SevenNet-0+D3(BJ) (machine-learned potential) run on Cd2SSe [Pm, #6], As_Se center (site 2 of 4), 1 in 8 finished: substitution energy = 1.57 eV
PET-OMat-S (machine-learned potential) run on Ge3Si3N8 [Cc], In substituting for Ge (site 2 of 3), 1 in 6 finished: substitution energy = 2.60 eV
DFT (LDA) run on LiAgCl2 [I41/amd], K substituting for Ag, 1 in 8 finished: substitution energy = -2.73 eV
DFT (LDA) run on ZnSe, Ga_Zn center, 1 in 16 (remark: doubtful: it includes the strain energy of another functional's geometry) finished: substitution energy = 1.41 eV
rSCAN run on Si3Ge [Imm2, #44], C_Ge center, 1 in 8 (remark: doubtful: it includes the strain energy of another functional's geometry) finished: substitution energy = 1.84 eV
DFT (LDA) run on Sn2NaAs2 [R-3m, #166], Pb_As center, 1 in 14 (remark: doubtful: it includes the strain energy of another functional's geometry) finished: substitution energy = 0.99 eV
PET-OMAD-S (machine-learned potential) run on NbTaC2 [P3m1, #156], vanadium dopant on a tantalum site, 1 in 9 finished: substitution energy = 0.27 eV
DFT-r2SCAN run on 3C-SiC [F-43m, #216], Ga_Si center, 1 in 16 (remark: doubtful: it includes the strain energy of another functional's geometry) finished: substitution energy = 2.63 eV
DFT-PBE run on tetragonal PtS, N_S center, under -1% of biaxial strain in the (001) plane, 1 in 16 (remark: doubtful: it includes the strain energy of another functional's geometry) finished: substitution energy = 2.72 eV
SevenNet-0 (machine-learned potential) run on PdPtSi [I-4m2, #119], Ni_Pt center, under +3% of biaxial strain in the (001) plane, 1 in 8 finished: substitution energy = 0.73 eV
PET-OMat-S (machine-learned potential) run on Ti2ZrHf3N6 [P-1, #2], vanadium dopant on a titanium site, 1 in 4 finished: substitution energy = 1.56 eV
DFT (LDA) run on BN [P-6m2, #187], Sn_B center (site 1 of 2), 1 in 18 (remark: doubtful: it includes the strain energy of another functional's geometry) finished: substitution energy = 6.58 eV